CaH2O2, two-dimensional structure, +3% biaxial strain in its plane / GGA-PBE / ionization potential (IP): 4.92 eV
Al7Te10 [R32, rhombohedral], +1% biaxial strain in the (10-10) plane / HSE06@PBE / calculated minimum direct energy gap: 2.209 eV
beta-quartz germania / LAK (remark: doubtful: it includes the strain energy of another functional's geometry) / formation energy: -1.71 eV per atom; vs expt.: GeO2 (hexagonal, P3121): formation enthalpy = -551 kJ/mol (298 K)
W2Ta2SeTe7 [Pm, monoclinic] / r²SCAN (remark: doubtful: it includes the strain energy of another functional's geometry) / formation energy: -0.29 eV per atom